Calculated properties

| formula | space group | case | functional | remark | result |
|---|---|---|---|---|---|
| monoclinic In5N4P | Cm | point defect O_N (site 4 of 4), 1 of 12 replaced | PBEsol | - | N(E) within ~0.4 eV of E_F 0.117 states/eV per atom |
| tetragonal TiTa2Ru5Al2 | P4/mmm | point defect Fe_Ru (next to 8 Al), x_Fe = 10% | r2SCAN | - | N(E) within ~0.4 eV of E_F 0.415 states/eV per atom |
| tetragonal Pt4PdAu | P4/mmm | - | PBEsol | - | N(E) within ~0.4 eV of E_F 1.312 states/eV per atom |
| NiAs-type SnCu | - | vanadium replacing tin, 1 of 16 replaced | r2SCAN | - | N(E) within ~0.4 eV of E_F 0.374 states/eV per atom; spin polarization near the Fermi level 14.83 %; total magnetic moment per cell 3.215 Bohr magnetons; largest single-site spin moment (m_max) 2.737 Bohr magnetons |
| Sr2NiCu | R3m | neutral Ni vacancy, 28-atom cell | r2SCAN | - | N(E) within ~0.4 eV of E_F 0.664 states/eV per atom |
| orthorhombic NbMo3S4Se4 | Pmm2 | - | r²SCAN+D3(BJ) | - | N(E) within ~0.4 eV of E_F 0.321 states/eV per atom |
| cubic YMnNi4 | F-43m | - | r²SCAN+rVV10 | - | N(E) within ~0.4 eV of E_F 0.714 states/eV per atom; spin polarization near the Fermi level -50.56 %; largest single-site spin moment (m_max) 4.200 Bohr magnetons |
| monoclinic In2SnBi2 | C2/m | - | r2SCAN | doubtful | N(E) within ~0.4 eV of E_F 0.445 states/eV per atom |
| trigonal Ta2Mo2Se5Te3 | P3m1 | point defect V_Se⁰ (site 2 of 5), 36 atoms/cell | PBEsol | - | N(E) within ~0.4 eV of E_F 0.461 states/eV per atom; total magnetic moment per cell 0.000 Bohr magnetons; largest single-site spin moment (m_max) 0.000 Bohr magnetons |
| hexagonal CaCuSb | P6_3/mmc | point defect Sr_Ca, 1 of 8 replaced | mBEEF | - | N(E) within ~0.4 eV of E_F 0.175 states/eV per atom |
| ZrRuAl | P31m | neutral Zr vacancy, 27-atom cell | BEEF-vdW | - | N(E) within ~0.4 eV of E_F 0.665 states/eV per atom |
| hexagonal NbMo3S2Se6 | P-6m2 | - | rev-vdW-DF2 | - | N(E) within ~0.4 eV of E_F 0.208 states/eV per atom |
| NbSnS3Se | P3m1 | Pb substituting for Sn (next to 6 S), 1 in 6 | r²SCAN+rVV10 | - | N(E) within ~0.4 eV of E_F 0.363 states/eV per atom |
| orthorhombic NbMoS2Se2 | Imm2 | - | r²SCAN+rVV10 | - | N(E) within ~0.4 eV of E_F 0.350 states/eV per atom |
| Nb3V8Ru | R3m | - | r²SCAN-L | - | N(E) within ~0.4 eV of E_F 0.893 states/eV per atom |
| tetragonal Rh2CuAl | P4/mmm | - | HSE06 | - | N(E) within ~0.4 eV of E_F 0.590 states/eV per atom |
| monoclinic RuPt | C2/m | point defect Ni_Pt, 1 of 18 replaced | HSE06 | - | N(E) within ~0.4 eV of E_F 0.756 states/eV per atom |
| trigonal Nb2WSe2Te4 | P3m1 | - | r2SCAN | - | N(E) within ~0.4 eV of E_F 0.582 states/eV per atom |
| monoclinic La2Ru2Zn | C2/m | point defect La_Ru⁰, 30 atoms/cell | HSE06 | - | N(E) within ~0.4 eV of E_F 0.530 states/eV per atom |
| tetragonal LaZn2Al2 | I4/mmm | point defect Ga_Al, 1 of 10 replaced | PBEsol | - | N(E) within ~0.4 eV of E_F 0.321 states/eV per atom |
| monoclinic Pt2S2SeTe | Cm | point defect Cr_Pt (next to 1 S, 2 Se and 3 Te), 1 of 12 replaced | HSE06 | - | N(E) within ~0.4 eV of E_F 0.117 states/eV per atom; spin polarization near the Fermi level 2.50 %; total magnetic moment per cell 2.974 Bohr magnetons; largest single-site spin moment (m_max) 3.074 Bohr magnetons |
| ScNbAs | P4/nmm | - | HSE06 | - | N(E) within ~0.4 eV of E_F 0.431 states/eV per atom |
| trigonal Zr6RuBi2 | P31m | point defect Ti_Zr (13-fold site), 1 of 18 replaced | HSE06 | - | N(E) within ~0.4 eV of E_F 0.569 states/eV per atom |
| orthorhombic Mg8AuAl2 | Immm | point defect V_Au⁰, 44 atoms/cell | r²SCAN-L | - | N(E) within ~0.4 eV of E_F 0.360 states/eV per atom |